Simulation summary

Q: What does scalar-relativistic r²SCAN give for the Ar–As pair (neutral atoms, isolated) (most stable electronic state found within the spin-unrestricted approach)?
A: The expectation value of the S² operator with the atoms 1.8 Å apart is 0.76, the expectation value of the S² operator with the atoms 2 Å apart is 0.76, the expectation value of the S² operator with the atoms 2.2 Å apart is 0.76, the expectation value of the S² operator with the atoms 2.4 Å apart is 3.75, the expectation value of the S² operator with the atoms 2.6 Å apart is 3.75 and the expectation value of the S² operator with the atoms 2.8 Å apart is 3.75.

Task: estimate the ωB97M-V//ωB97X-D3(BJ) result for the gas-phase dissociative ionization e⁻ + SnH(vinyl) → Sn(vinyl)⁺ + H + 2 e⁻ (remark: not checked against measurements).
Answer: thermodynamic energy threshold E_thr at 0 K 9.31 eV

Q: What does B2GP-PLYP-D3(BJ)//ωB97X-D3(BJ) give for the gas-phase dissociative electron attachment e⁻ + In(SH) → In⁻ + SH (remark: not checked against measurements; an atom's spin-orbit lowering may be too small)?
A: The thermodynamic energy threshold E_thr at 0 K is 3.00 eV.

Q: What does r²SCAN+rVV10 give for polar orthorhombic (space group No. 29) Hf₀.₅Zr₀.₅O₂ with La on 6.25% of cation sites, compensating V_O on 1.56% and uncompensated V_O on 1.56% of O sites (mechanically free, single Hf₁₅Zr₁₅La₂O₆₂ SQS, monodomain, long axis as 1, polarization as 3, sign of P taken from the fluorite reference) (remark: not checked against measurements; the gap is narrow, which makes responses unsure)?
A: The elastic constant C11 is 357 GPa, the elastic constant C22 is 360 GPa, the elastic constant C33 is 356 GPa, the elastic constant C23 is 120 GPa, the elastic constant C13 is 109 GPa and the elastic constant C12 is 140 GPa.

Task: estimate the B2GP-PLYP-D3(BJ)//ωB97X-D3(BJ) result for the gas-phase dissociative electron attachment e⁻ + Mo(NH2) → Mo + NH2⁻ (remark: not checked against measurements; a structure keeps a stray imaginary mode).
Answer: thermodynamic energy threshold E_thr at 0 K 2.12 eV

Q: What does PBEsol on HSE06 geometries give for Ru on Zn's site in wurtzite ZnO (P63mc) (charge +3, spin 1/2, about Cs symmetry, nucleus: O with 1 Ru at 1.84 Å and 3 Zn at 2.12 to 2.17 Å, 1.84 Å from the atom with the most spin, mean of 2 alike)?
A: The ¹⁷O Fermi contact term is -2.12 MHz, the oxygen-17 anisotropic hyperfine constant b, defined by A∥ = a + 2b is -6.52 MHz, the ¹⁷O quadrupole coupling constant is 5.75 MHz and the net spin within the atom's Voronoi cell is 0.027 electrons.

Q: What does DD-PBE0 on HSE06 geometries give for a defect pair of N at the O position and an O-site vacancy in hafnon (hafnium(IV) silicate) (charge +2, spin 1/2, about Cs symmetry, nucleus: O with 1 Si at 1.63 Å and 2 Hf at 2.13 to 2.28 Å, 2.9 Å from the atom with the most spin, mean of 2 alike)?
A: The ¹⁷O Fermi contact term is -1.61 MHz, the oxygen-17 anisotropic hyperfine constant b, defined by A∥ = a + 2b is -2.04 MHz, the ¹⁷O quadrupole coupling constant is -3.15 MHz and the net spin within the atom's Voronoi cell is 0.010 electrons.

Q: What does DFT-PBEsol give for La_Si in the W(110)/a-SiO₂/W(110) stack with 1.8 excess O per nm² (3.0 Å from the electrode's outer plane at interface 1, at a site bonded to 4 O, 8.8×10¹³ per cm²) (remark: one site in one model; the defect moves or rebonds away from this site; includes another atom's leaving its site; only its sign was checked against measurements)?
A: The Δφ_bn (positive if EWF rises) is -0.22 eV.

Q: What does DFT-r2SCAN give for a Ga atom (bonded to 4 O; 3.01 Å from the defect) at an O vacancy (charge 0; the missing O was bonded to 2 In and 2 Zn; nearest metals In at 1.7 Å, Zn at 1.8 Å, In at 2.4 Å, Ga at 3.0 Å and Zn at 3.5 Å) in InGaZnO₄ in the amorphous state (remark: not checked against measurements; a learned potential made the glass; includes a lasting rearrangement of the glass; with the core hole its sign may differ)?
A: The Ga 1s XPS binding energy shift (initial-state approximation) referenced to the mean of all Ga sites in the defect-free film is 0.14 eV and the Ga 1s BE shift (initial state only, same atom, defective minus pristine) is -0.05 eV.

Q: What does r²SCAN on r²SCAN+rVV10 geometries give for a C atom (bonded to 3 H and N; C-N 1.48 Å; one of 7 alike) of intact adsorbed Mo(NMe2)4 on amorphous Al2O3 with 7.2 OH per nm² (coverage 0.90 per nm²) (remark: one small patch, and a learned potential made the glass; the surface is metastable, as it has a lower form; at best metastable, as a reacted form is lower)?
A: The C Bader charge (ground state) is 0.28 e, the C Bader charge (core-hole state, incl. hole charge) is -0.81 e, the number of electrons gained by the adsorbate on core-hole formation from Bader analysis, which overestimates the charge transfer is 0.08 and the full span of initial-state C 1s XPS shifts within the set of like atoms (highest − lowest) is 0.44 eV.

Task: estimate the rev-vdW-DF2//r²SCAN+rVV10 result for the etch step (*Ge)2(*GeH)GeH + HBr(g) → (*Ge)2(*GeH)GeBr + H2(g) (HBr replacing H) on (2×1) Ge(100) with one hydrogen atom chemisorbed on each atom of the surface dimers (1.28 nm² supercell) (remark: not checked against measurements).
Answer: reactant adsorption energy (negative if bound) -0.21 eV, E(separated products) − E(separated reactants) -0.94 eV, relative energy of the adsorbed product state (separated reactants = 0) -0.98 eV and desorption energy of the gas-phase product 0.04 eV

Task: estimate the ωB97M-V//ωB97X-D3(BJ) result for gaseous Sn(OMe)4 (name: tetramethoxotin).
Answer: oxygen 2p content of the orbital vacated by vertical electron removal 78 %, hydrogen 1s content of the orbital vacated by vertical electron removal 14 %, carbon 2p content of the orbital vacated by vertical electron removal 6 % and root-mean-square (RMS) radius of the orbital from which the electron is removed in vertical ionization 1.9 Å

Q: What does DFT-r2SCAN give for NaSn₂As₂ (R-3m) (remark: without dispersion, so weakly bound layers or chains may lie too far apart)?
A: The lattice parameter a (hexagonal setting) is 4.029 Å and the c-axis length of the hexagonal unit cell is 27.711 Å.

Task: estimate the DFT-HSE06 result for Te at the O position in β-gallium sesquioxide (C2/m) (on O bonded to 3 Ga at 1.91 Å on average, magnetization 0 μB per cell at charge +2 and 1 μB per cell at charge +1) (remark: a lower electronic state was found; one charge is never the lowest (negative U); such energies were too low in their lab check).
Answer: vertical photoluminescence energy for electron capture at charge +2 0.10 eV and optical ionization energy (vertical) for electron detrapping from charge +1 3.67 eV

Task: estimate the RPBE result for the coincidence interface of Cu(111) with Si-terminated 3C-SiC(111) (commensurate 13:9 interface supercell, rotated 13.9°, SiC strained -1.4%/-1.4%) (remark: not checked against measurements; an idealized interface).
Answer: work of separation between the interfacial Cu layer and the rest of the Cu 2.10 J m⁻²

Task: estimate the harmonic transition-state theory on RPBE//rev-vdW-DF2 result for the reaction Pt(MeCp)(CH3)2* → Pt(MeCp)(CH3)* + CH3* on Pt(111).
Answer: log10 of the forward rate constant in s⁻¹ at 200 °C 3.8, log10 of the forward rate constant in s⁻¹ at 300 °C 5.4, log10 of the forward rate constant in s⁻¹ at 400 °C 6.5 and common logarithm of the rate constant of the back reaction in s⁻¹ per site, at 300 °C and unit coverages 1.8